Computed values

TASK on r2SCAN+rVV10 geometries run on HfS2 (P-3m1) with As on 2.08% of the S sites (6.2×10²⁰ cm⁻³), bulk layered crystal, periodic array of neutral dopants, at the undoped r2SCAN+rVV10 lattice, no spin-orbit coupling (remark: not checked against measurements; the valence band edge is ill-defined) finished: calculated mean energy of the lowest minority-spin As p level in the gap (above the valence band edge) = 0.17 eV, calculated bottom of the lowest minority-spin As p level in the gap (above the valence band edge) = 0.09 eV, calculated top of the lowest minority-spin As p level in the gap (above the valence band edge) = 0.33 eV, filling of the lowest minority-spin As p level in the gap = 100 %, share on As of the lowest minority-spin As p level in the gap = 30 %